DFT results

## ZnMgCs2STe2 (space group No. 8)
r²SCAN results
average nearest-neighbor distance at the 2-coordinate Cs site: 3.447 Å